formula; space group; system; functional; result
K4Fe2O5 (011) surface; P21/c, no. 14; terminated by O over K; r2SCAN+U; magnetization integrated within the sphere around each topmost Fe atom 3.42 μ_B
Na3BS3 (001) surface; C2/c, no. 15; terminated by half a plane of Na over BS3; DFT (r2SCAN); "position of filled surface states above the valence band edge 0.15 eV; mean tensile surface stress (τ11 + τ22)/2 -0.3 N/m"